1. amorphous In-Ga oxide (In:Ga = 1:1), O atom (bonded to 3 Ga; 3.58 Å from the defect) at interstitial H (charge +1; as a hydroxyl; nearest metals In at 2.7 Å, In at 2.7 Å, Ga at 2.8 Å, In at 2.8 Å and In at 2.9 Å): LAK on r2SCAN geometries (remark: such values missed their lab check; a learned potential made the glass; includes a lasting rearrangement of the glass) ¹⁷O quadrupole coupling constant (C_Q) 5.62 MHz
2. SiO₂-on-silicon system with (110) substrate orientation, Si atom (bonded to 3 Si at 2.37 to 2.53 Å; 2.0 Å from the defect's centre; 3.0 Å into the Si from the interface) at a Si vacancy (charge 0; 4.8 Å into the Si from the interface) in a stack: r2SCAN ΔSCF on HSE06 geometries (remark: atoms' shifts narrowly missed their lab check; one small model of the interface; the frozen core made Si's shifts 12% too large in test molecules) Si 2p CLS vs. the same atom with the defect absent 0.15 eV
3. bare W(110), MoOF4 adsorbed on a full inhibitor layer of aniline (bound by aniline → C6H6N* + ½ H2; 2.0 per nm²), 1.48 nm² cell: r2SCAN+rVV10 (remark: not checked against measurements) molecular adsorption energy (negative if bound) -4.53 eV
4. Cu(111) (clean surface), reaction Ru(EtCp)2 → C14H17Ru* + H* (by C-H scission; Ru(EtCp)2 = bis(ethylcyclopentadienyl)ruthenium) at a full inhibitor layer of trichloro(propyl)silane (bound by Si(nPr)Cl3 → SiC3H7Cl2* + Cl*; 2.0 per nm²), less one molecule per cell,, simulation cell cross-section 1.48 nm²: r2SCAN+rVV10 (remark: an unconfirmed saddle; the inhibitors move aside, over an unknown barrier) length of the reacting C–H bond in the transition-state structure 1.66 angstrom, length of the reacting H–Cu bond in the transition-state structure 1.63 angstrom, length of the reacting C–Cu bond in the transition-state structure 2.00 angstrom
5. diffusion of the Cu self-interstitial along the (101)[010] symmetric tilt grain boundary in θ-CuAl2: GGA-PBEsol (remark: not checked against measurements; a lower structure of the clean boundary exists) migration energy barrier in the [010] direction 0.92 eV, migration energy barrier in the [1̄01] direction 0.92 eV, lowest activation energy for migration along the boundary minus that in the bulk 0.24 eV, migration barrier in the easiest direction minus the bulk's, plus the segregation energy -0.55 eV
6. gaseous RhO(acac), acac: acetylacetonate: PBE0-D3(BJ)//ωB97X-D3(BJ) (remark: the singlet is spin-contaminated, so the true gap may be twice this) ΔE_ST (singlet minus triplet) 24.0 kJ mol⁻¹
7. baddeleyite-type HfO₂, interstitial Ti (Tiᵢ), charge -1, spin 1/2, about C1 symmetry, nucleus: Hf with 7 O at 2.10 to 2.30 Å and 1 Ti at 2.51 Å, 2.51 Å from the atom with the most spin: r2SCAN on HSE06 geometries (remark: hardly checked against measurements for such a metal; the orbital term is left out, and may be large; the isotropic part lacks core polarization) isotropic component of the ¹⁷⁷Hf hyperfine tensor -4.71 MHz, dipolar ¹⁷⁷Hf hyperfine coupling constant T (A∥ = a_iso + 2T) 2.90 MHz
8. Rh(CH₂CHCH₂)₂(ads) → Rh(CH₂CHCH₂)(CH₂CCH₂)(ads) + H(ads) on Si-terminated RhSi(011) (MnP type, axes b < a < c): harmonic transition-state theory on optB88-vdW//rev-vdW-DF2 (remark: the same calculation in rev-vdW-DF2 missed its lab check on barriers; the barrier may be too low, as DFT didn't follow the whole path) log10 k_fwd (s⁻¹) at 200 °C 3.3, log10 k_fwd (s⁻¹) at 300 °C 5.1, log10 k_fwd (s⁻¹) at 400 °C 6.4, log10 of the reverse rate constant in s⁻¹ at 300 °C, per site at unit coverages 3.7
9. Nb (Im3̄m, no. 229), free-standing (111) nanofilm (thickness 2.97 nm), 31 monolayers: r²SCAN relaxed d_1,2 (top layer = 1) 0.685 angstrom, relaxed d_2,3 (top layer = 1) 0.810 angstrom, relaxed d_3,4 (top layer = 1) 1.099 angstrom
10. amorphous GaZnO_x (Ga/Zn = 2/1), O atom (bonded to 2 Ga and 1 Zn; 2.89 Å from the defect) at an O vacancy (charge 0; the missing O was bonded to 1 Ga and 2 Zn; nearest metals Zn at 1.3 Å, Ga at 1.8 Å, Zn at 2.8 Å, Ga at 3.0 Å and Zn at 3.1 Å): HSE06 on r2SCAN geometries (remark: such values missed their lab check; a learned potential made the glass; includes a lasting rearrangement of the glass) ¹⁷O quadrupole coupling constant (C_Q) 5.65 MHz
11. Al(hfac)(CH3) adsorbed on Ru(0001), hfac: hexafluoroacetylacetonate: rev-vdW-DF2 maximum C–C bond distance in the adsorbate 1.52 angstrom, longest C-F bond length in the adsorbate 1.38 angstrom
12. bilayer van der Waals heterostructure of PtS₂ on HfS₂ in the antiparallel AbC AcB configuration, site order bottom to top, uppercase = anion, coherently strained layers: r2SCAN+rVV10 (remark: not checked against measurements) vdW gap d_vdW (atomic plane to atomic plane) 3.024 angstrom, electrostatic potential difference (vacuum above minus vacuum below) -41.3 mV, interlayer shear mode of rigid layers 16.1 cm⁻¹, rigid-layer LBM frequency 30.9 cm⁻¹, net number of electrons transferred per unit area from the lower layer to the upper layer 1.19 ×10¹² cm⁻²